DFT results

At the r2SCAN meta-GGA level, MoSn2 (Fddd) shows a bulk modulus of 126 GPa. At the DFT (PBEsol) level, MnIrPt6 (I4/mmm) (+2.4% biaxial strain in the (001) plane) shows a density of states within about 0.4 eV of the Fermi level of 1.071 states/eV per atom, a largest spin moment on one atom of 3.962 μB, an energy relative to the unstrained cell of 16.42 meV/atom and a mean in-plane stress, positive in tension of 7.045 GPa. At the DFT (PBEsol) level, Nb2MnPt9 (P4/mmm) shows a lowest optical phonon at the zone centre (negative if imaginary) of 66.07 cm⁻¹. At the SevenNet-0 (machine-learned potential) level, orthorhombic KCNS shows a formation energy of -0.49 eV per atom. Measurements on KCNS (Pbcm) find a formation enthalpy of -47.4 kcal/mol.